First-principles data

We ran r2SCAN on a Zn atom (neighbours O at 1.87, 2.01, 2.03 and 2.12 Å; nearest metal Zn at 2.83 Å; 2.14 Å from the defect) at an O vacancy (charge +2; the missing O was bonded to 2 In and 1 Zn; nearest metals Zn at 2.1 Å, In at 2.4 Å, In at 2.4 Å, Zn at 3.0 Å and In at 3.3 Å) in amorphous In-Ga-Zn oxide (In:Ga:Zn = 5:1:6) (remark: such values missed their lab check; a learned potential made the glass; includes a lasting rearrangement of the glass) and found that its ⁶⁷Zn C_Q is 33.1 MHz and its electric field gradient asymmetry parameter is 0.61.
When a Zn atom (bonded to 4 O; 3.35 Å from the defect) (the lower in coupling of 2 such) at an O vacancy (charge +2; the missing O was bonded to 1 In and 3 Zn; nearest metals Zn at 1.7 Å, In at 2.0 Å, Zn at 2.6 Å, Zn at 3.1 Å and Zn at 3.2 Å) in amorphous In-Zn mixed oxide with a molar In-to-Zn ratio of 1:3 is calculated with r2SCAN (remark: such values missed their lab check; a learned potential made the glass), the ⁶⁷Zn C_Q is 15.8 MHz and the electric field gradient asymmetry parameter is 0.42.